Calculated properties

Within r2SCAN, CoNiCu<sub>3</sub> (R-3m) is found to have a bulk modulus K of 185 GPa. Within PBEsol, Ca<sub>6</sub>CoPd<sub>8</sub>Si<sub>3</sub> (C2/m) is found to have a bulk modulus K of 109 GPa. Ce<sub>3</sub>HfO<sub>8</sub> (Pm-3m) was studied in r2SCAN, where its bulk modulus K equals 209 GPa. 6H-caesium manganese fluoride was studied in r2SCAN+U, where its bulk modulus K equals 56 GPa. NiAs-type cobalt monoantimonide was studied in r2SCAN, where its bulk modulus K equals 112 GPa. Within r2SCAN, Li5BO4 (Pbca) is found to have a bulk modulus K of 98 GPa. GeBO<sub>2</sub> (C2) was studied in r2SCAN, where its bulk modulus K equals 49 GPa. NbFeSi (Pnma) was studied in r2SCAN, where its bulk modulus K equals 183 GPa.